compound  symmetry  system  method  remark  highest optical phonon frequency at Γ [cm^-1]
Li2CdPbO4  I-42m  -  PBEsol  without LO-TO splitting  537
RbTcF6  Fm-3m  +2% biaxial strain in the (110) plane  r2SCAN  without LO-TO splitting  668
full-Heusler FeCo2Ga  -  uniaxial strain ε = +1.5% along [111]  r2SCAN  without LO-TO splitting  269
GaAl3N4  P-4m2  -  PBEsol  without LO-TO splitting  811